{"formula": "F-43m LiAlGe(110) on Pnma LaYO3(100)", "xc": "r2SCAN+rVV10", "work of separation W_sep [J m-2]": 1.76, "minimum distance across the interface d_min [angstrom]": 1.84, "dipole potential step across the interface [eV]": 1.38}
{"formula": "FeCo(110)/KErS2(10-14)", "xc": "r2SCAN+rVV10", "remark": "this method failed a lab check: work of separation", "work of separation W_sep [J m-2]": 1.40}